Computed values

Task: estimate the rev-vdW-DF2 result for a single Sb adatom on a MoSe2 monolayer (remark: not checked against measurements; a closer site of lower spin may have been missed).
Answer: adsorption energy from the free atom (negative if bound) -0.359 eV

Q: What does rev-vdW-DF2 give for atomic S adsorbed on stepped Mo(321) (1.8 S atoms/nm², most stable site) (remark: this method missed its lab check on pure metals)?
A: The adsorption energy (S taken from gaseous H2S minus H2, negative if exothermic) is -2.96 eV.